Computed values

- ordered ZrS2Br1.5Cl0.5 (#1): DD-r2SCANH theoretical energy band gap 3.02 eV
- ordered In0.5Al0.25Ga0.25Se (#121): PET-MAD-S 1.6 (machine-learned potential) (remark: without LO-TO splitting) ω_max(Γ) 380 cm-1